PET-OMat-S (machine-learned potential) predicts that PdAg3Co2Sn2 (space group #6) has a Hill-averaged shear modulus G_H of 25.10 GPa and a Hill-averaged Young's modulus of 69.43 GPa.
LAK predicts that HfSiCSn (space group #156) (remark: doubtful: the cell's symmetry or starting geometry may have kept it from a lower structure) has an electronic density of states near the Fermi level (within about 0.2 eV) of 0.525 states/eV per atom.
LAK predicts that Zr2SeTe3 (space group #156) (remark: doubtful: it includes the strain energy of another functional's geometry) has a ΔH_f of -0.90 eV per atom.
PET-OMAD-S+D3(BJ) (machine-learned potential) gives InGaCdO4 (space group R3m) (+2.25% shear strain between [1-100] and [11-20]) an E_strained − E_unstrained of 0.803 meV/atom and a σ_shear of 0.929 GPa.